Calculated properties

[LAK on r2SCAN geometries] amorphous phase of In-Ga-Zn-O with 4:1:1 cation stoichiometry, O atom (bonded to 3 In and 1 Zn at 2.00 to 2.22 Å), defect-free, quenched sample 3 (remark: such values missed their lab check; a learned potential made the glass): electric quadrupole coupling constant C_Q of the O-17 nucleus = -1.59 MHz
[r2SCAN meta-GGA] Si (Fd-3m), nickel interstitial at the extrinsic Frank partial, Burgers vector 1/3⟨111⟩, line along ⟨110⟩, fault plane (111), core structure: 5/7 ring, with every atom fourfold, one defect per 15.4 Å of line: d_min(Ni–X) in bulk, X = any neighboring atom, charge state 0 = 2.29 Å, Löwdin partial charge of Ni in the bulk for the 0 charge state = 0.51 e, ΔV_rel (bulk, q = 0) = 4.3 Å³
[PBEsol at r2SCAN's lattice] 4H-SiC (P63mc), interstitial nitrogen (N_i), 4H polytype, charge 0, Cs symmetry: N–C bond length at the defect = 1.374 Å
[scalar-relativistic r2SCAN] isolated Br⁰–W⁰ atom pair, lowest electronic state found, classical scattering by the repulsive part of the potential, W striking Br at rest, by laboratory energy (remark: not checked against measurements): Sn(E = 330 eV) = 685 eV Å², Sn(E = 990 eV) = 1320 eV Å², Sn(E = 3301 eV) = 2460 eV Å², Sn(E = 9902 eV) = 4110 eV Å²
[rev-vdW-DF2//r2SCAN+rVV10] bare Pt(111), reaction Mo(CO)6 → Mo(CO)5* + CO* (dissociative adsorption), 1.07 nm² cell (remark: not checked against measurements; its electronic state is in doubt): pre-reaction adsorption energy, negative when bound = -2.25 eV, reaction energy from separated reactants to product = -3.13 eV, energy of the product at the best site found, relative to the separated reactants = -3.34 eV
[transition-state theory on RPBE with r2SCAN+rVV10's prefactor] single Mo adatom at an Al-substituted close-packed step of Mo(110), with every second edge atom replaced by Al (remark: the same calculation in r2SCAN+rVV10 missed its lab check on barriers; the adatom is metastable, as it's lower once it enters or rearranges the surface; the added element's arrangement is assumed): step-down hop rate per path at 25 °C = 1.1e-20 s⁻¹, step-down hop rate per path at 100 °C = 4.4e-14 s⁻¹, step-down hop rate per path at 250 °C = 1.4e-06 s⁻¹, step-down hop rate per path at 400 °C = 0.021 s⁻¹
[LAK on r2SCAN geometries] amorphous phase of In-Ga-Zn-O with 3:1:1 cation stoichiometry, H atom (of a hydroxyl; nearest O at 0.990 and 1.78 Å; its O has In at 2.14 Å (which has 4 O), In at 2.25 Å (6 O), In at 2.40 Å (6 O)) at interstitial H (charge +1; as a hydroxyl; nearest metals In at 2.6 Å, In at 2.7 Å, In at 2.8 Å, Ga at 2.8 Å and In at 3.0 Å) (remark: such values missed their lab check, which had only other elements; a learned potential made the glass): ²H NMR quadrupolar coupling parameter C_Q = 0.219 MHz, ηQ = 0.04
[r2SCAN meta-GGA] O-deficient site (V_O) with added N close to the a-Al2O3/a-InGa3Zn2O8 interface, 0.4 Å into the amorphous Al2O3 from interface 2 (remark: one site in one model; includes a wider rearrangement of the stack; an unsure charge correction; the same calculation in HSE06 missed its lab check): +4/+3 trap level above the valence band edge of amorphous InGa3Zn2O8 = 0.89 eV, +4/+2 trap level above the valence band edge of amorphous InGa3Zn2O8 = 0.87 eV
[HSE06 on r2SCAN+rVV10 geometries] layered hexagonal (held flat) Al0.75Sc0.25N with Hf on 12.5% of the cation sites and compensating vacancies on 4.17% of the cation sites, stress-free, one quasi-random Al28Sc12Hf6N48 cell (remark: not checked against measurements): energy difference from the wurtzite phase, E − E_wurtzite = 60.1 meV per formula unit
[RPBE ΔSCF on r2SCAN+rVV10 geometries] Ir(111), with a quarter layer of O in fcc hollows (2×2), C atom (bonded to H, 2 C and Ru; one of 9 alike) of intact adsorbed RuCp2, coverage 0.98 per nm² (remark: its lab check passed, but had no case like this; partly dissociated, with a bond stretched by over 18%; the hole is probably overscreened in this small cell): EB(C 1s) (EF = 0, calibrated to one experimental line) = 285.21 eV
[r2SCAN on r2SCAN+rVV10 geometries] hydroxylated monoclinic ZrO2(-111), with 2.3 terminal OH, 2.3 bridging OH and 2.3 H2O per nm², surface Zr atom (bonded to 7 O; 2.7 Å below the surface's top heavy atom; one of 9 alike): net Bader charge of the zirconium atom in the ground state = 2.65 e, Q_Bader of Zr (final state, incl. core-hole charge) = 2.70 e, range (max − min) of Zr 3d5/2 shifts over like atoms in the initial-state approximation = 0.21 eV
[transition-state theory on rev-vdW-DF2//r2SCAN+rVV10] clean Ru(0001), reaction [C2H5S]* + HfCp(NMe2)3 → NMe2* + [C2H5S]Hf(C5H5)(NMe2)2 (HfCp(NMe2)3 = (cyclopentadienyl)tris(dimethylamido)hafnium) at a full inhibitor layer of ethanethiol (bound by EtSH → C2H5S* + ½ H2; 6.3 per nm²), 1.57 nm² cell, gas at 10 Pa (remark: not checked against measurements; a structure isn't fully relaxed; an inhibitor lifts off the surface, over an unknown barrier; from a constrained structure, not a true saddle; with estimated vibrations): log k (base 10, k in s⁻¹) for the surface reaction from the adsorbed state at 250 °C = -43.4
[DFT (PBEsol)] amorphous SiO2 with 4.1 OH/nm², band of the Si-O stretch of O bonded to Hf and Si (mixed with the symmetric Hf-O stretch of O bonded to Hf and Si; the higher in wavenumber of 2 such; one mode per cell) at the reacting site after the step O-H* + O-HfCl3* → (O)2HfCl2* + HCl (earlier: HfCl4 binds at O-H and loses Cl as HCl), 1.5 nm² cell (remark: such values missed their lab check in r2SCAN+rVV10; one small patch, and a learned potential made the glass; the product may have lower forms): wave number (harmonic) = 1063 cm-1
[HSE06 on r2SCAN geometries] CdSe (P63mc), (0001) I2 intrinsic stacking fault, repeated every 50 Å: calculated decrease in band gap = 0.014 eV, valence band maximum relative to that of the perfect crystal = 0.002 eV, conduction band offset relative to the perfect crystal (positive upward) = -0.012 eV, calculated energy gap Eg of the pristine crystal (no fault) = 1.547 eV
[r2SCAN+rVV10] In0.5Ga0.5P(001) 2×2 surface under H coverage, reaction H(g) + H* → H2(g) (abstraction by a radical) at a surface P atom, one H on each dimer, 1.28 nm² cell (remark: not checked against measurements; one random arrangement of the alloy): net reaction energy including product desorption, from separated reactants to separated products = -1.35 eV
[HSE06 hybrid DFT] GaN, fluorine-magnesium pair (F_i–Mg_Ga), in its lowest form at each charge (remark: not checked against measurements): defect relaxation volume for q = 0 = 12.5 Å³, rate of change of formation energy with (001) in-plane biaxial tensile strain at charge 0 = -150 meV/%, rate of change of the formation energy with uniaxial-stress tensile strain along [100], q = 0, lowest value over orientations = -56 meV/%, highest slope of formation energy vs. tensile strain among defect orientations, uniaxial stress along [100], charge 0 = -41 meV/%
[r2SCAN meta-GGA] cation-deficient wurtzite Al0.75Sc0.25N with 6.25% of cation sites vacant to compensate Ge on 18.8% of cation sites, stress-free, one quasi-random Al24Sc12Ge9N48 cell (remark: not checked against measurements): a-axis lattice constant = 3.257 Å, lattice parameter c = 4.983 Å
[r2SCAN meta-GGA] m-HfO2, nitrogen-nitrogen pair (N_i–N_i), in its lowest form at each charge (remark: not checked against measurements): relaxation volume in charge state +2 with the Fermi level at the valence band maximum = 15.8 Å³, relaxation volume in charge state +2 with the Fermi level at the conduction band minimum = 17.6 Å³, strain derivative of the defect formation energy, dE_f/dε, for biaxial tension in the (001) plane, q = +2, EF at the VBM = -154 meV/%, strain derivative of the defect formation energy under uniaxial tension along [100], charge state +2, Fermi level at the VBM = -46 meV/%
[optB88-vdW//rev-vdW-DF2] reaction CH2C* → CH2* + C* on Mo/Si-terminated tetragonal MoSi2(110) (remark: not checked against measurements): reaction energy with each species adsorbed separately = 0.50 eV
[HSE06 hybrid DFT] oxygen vacancy near the a-HfO2/a-InGaZnO4 interface, 1.8 Å into the amorphous HfO2 from interface 2, at a site bonded to 3 Hf (remark: one site in one model; the carrier is trapped on other atoms nearby): M_tot (spin) for charge state 0 = 0.00 μB, shortest Hf–Hf internuclear distance across the vacancy with defect charge q = 0 = 3.66 Å
[PBEsol at r2SCAN's lattice] beta-Si3N4 (P63/m), vacancy-carbon pair (v_Si–C_Si), charge -4, C1 symmetry (remark: the structure may be metastable in r2SCAN; further local modes may be missing): defect bond length d_C-N (shortest) = 1.255 Å
[HSE06 on r2SCAN geometries] amorphous InGaZnO4 with a low mass density of 4.75 g cm⁻³, In atom (bonded to 5 O; to 6 O without the defect; 2.52 Å from the defect) at an O vacancy (charge 0; the missing O was bonded to 3 In and 1 Ga; nearest metals In at 2.0 Å, Ga at 2.0 Å, In at 2.2 Å, In at 2.5 Å and Zn at 3.5 Å) (remark: such values missed their lab check, which had only other elements; a learned potential made the glass): ¹¹⁵In C_Q = 129 MHz
[ωB97M-V/SMD//B3LYP-D4] the aqueous cleavage of the Y-O bond of Y(OH)2(H2O)-OSi(OH)3 (a cluster model of a silicate of Y) by HF with H3O⁺, 3 further explicit waters, etchant at 1 mol/L, its parts already together, a path on which the metal first binds the new group (remark: this method missed its lab check; in ωB97M-V/SMD it lies below a neighboring minimum, so is no barrier from that side; includes the metal's uptake of water; the metal may hold too few waters; forms with a further bridge, which can be much lower, were left out): free energy at 25 °C of the second activated complex (2 hydrogen transfers) relative to the sum of the individual reactant free energies = -149.8 kJ/mol, relative Gibbs energy of TS3 (Y-O scission, 25 °C, separated reactants = 0) = -136.7 kJ/mol
[RPBE ΔSCF on r2SCAN+rVV10 geometries] clean Cu(111), surface Cu atom (bonded to 9 Cu, and to C of the adsorbate; 0.1 Å above the adsorbate-free surface's top heavy atom; one of 2 alike) beside the adsorbed product of the step RuCp2 → Ru(C5H5)* + C5H5*, coverage 1.14 per nm² (remark: its lab check passed, but had no case like this; the product may have lower forms): EB(Cu 2p3/2) (EF = 0, calibrated to one experimental line) = 932.77 eV, Cu 2p3/2 BE shift from the substrate signal = -0.04 eV